Computed values

When CsCr5S8 (C2/m) is calculated with r2SCAN shifted to the HSE06 gap, the refractive index at 589 nm (at 22° from a) is 3.28, the refractive index at 589 nm (at 37° from c) is 3.32 and the refractive index at 589 nm (along b) is 3.43.